First-principles data

Crystal & System & Method & Remark & Result \\
\hline
bare Al(111) & ordered monolayer of the carboxylic acid C12H24O2 (R-COOH → RCOO* + ½ H2, R = undecyl) & BEEF-vdW on rev-vdW-DF2 geometries & not checked against measurements; a thicker slab binds a little more weakly; a small difference, which magnifies errors & energy change per molecule added on taking the packing density from 3.63 to 4.15 per nm² (negative if energy is released) -1.9 eV; energy change per molecule added on taking the packing density from 4.15 to 4.84 per nm² (negative if energy is released) -1.9 eV \\
bare rutile TiO2(110) & ordered monolayer of the phosphonic acid C11H23O3P (R-PO(OH)2 → RPO3H* + H*, R = undec-10-enyl, H* on a surface anion) & optB88-vdW on rev-vdW-DF2 geometries & not checked against measurements; sensitive to the slab's thickness; a small difference, which magnifies errors; at one density or more, protons moved, so the layer isn't quite the equation's product & energy change per molecule added on taking the packing density from 2.61 to 3.49 per nm² (negative if energy is released) -2.9 eV \\
bare rutile SnO2(110) & ordered monolayer of the thiol C11H25NS (R-SH → RS* + H*, R = 11-aminoundecyl, H* on a surface anion) & r2SCAN+rVV10 on rev-vdW-DF2 geometries & not checked against measurements; sensitive to the slab's thickness; a small difference, which magnifies errors & energy change per molecule added on taking the packing density from 2.33 to 3.11 per nm² (negative if energy is released) -2.4 eV; energy change per molecule added on taking the packing density from 3.11 to 4.66 per nm² (negative if energy is released) -0.9 eV \\